Calculated properties

compound & space group & functional & remark & energy relative to the composition-weighted average of MgAg2SiS4 and ZnAg2SiS4 in their I-42m forms [meV/atom] \\
\hline
MgZnAg4Si2S8 & Amm2 & B1WC & doubtful: it includes the strain energy of another functional's geometry & 3.247 \\